First-principles data

When RhAg3Zn4 (#123) is calculated with r2SCAN meta-GGA, the EFG Vzz (Rh) is 2.57 ×10²¹ V/m² and the Rh-site field-gradient asymmetry parameter is 0.00.

We ran r2SCAN meta-GGA on Ca3Au7Si2 (#10) and found that its average Bader charge of Ca is 1.48 e, its average Bader charge of Au is -0.87 e and its average Bader charge of Si is 0.82 e.

When sodium cyanide phase III is calculated with r2SCAN meta-GGA, the energy offset between the first and second valence bands is 0.34 eV.

We ran r2SCAN meta-GGA on Sc6Ge2Te3S (#12) and found that its elastic stiffness constant C46 is -6.7 GPa.

When ScMgZr2 (#123) is calculated with r2SCAN meta-GGA, the plasma frequency ωp is 2.90 eV, the RMS Fermi velocity is 2.38 ×10⁵ m/s, the figure of merit ρ0λ is 15.8 ×10⁻¹⁶ Ω m², the ħω_p,min is 1.81 eV, the ωp,max is 3.31 eV and the product of resistivity and electron mean free path along the most favourable axis is 12.2 ×10⁻¹⁶ Ω m².

When the 119Sn Mössbauer resonance in MgGaSn2 (#123) is calculated with r2SCAN meta-GGA, the δ(Sn) relative to CaSnO3 or SnO2 is 2.62 mm/s, the tin quadrupole splitting Δ is 0.52 mm/s, the EFG Vzz (Sn) is -6.27 ×10²¹ V/m² and the Sn-site field-gradient asymmetry parameter is 0.00.

We ran HSE06 hybrid DFT on Ge3Te2Se (#156) and found that its calculated smallest direct band-gap energy Eg,dir is 0.92 eV, its calculated electronic band gap Eg with SOC included is 0.58 eV and its calculated lowest direct bandgap including spin-orbit interaction is 0.88 eV.

When Ca2LaAg2 (#127) is calculated with r2SCAN meta-GGA, the La quadrupolar coupling constant CQ (absolute value) is 15.5 MHz, the highest zero-field quadrupole resonance frequency of the La nuclei is 3.33 MHz, the EFG Vzz (Ag) is 5.36 ×10²¹ V/m² and the Ag-site field-gradient asymmetry parameter is 0.92.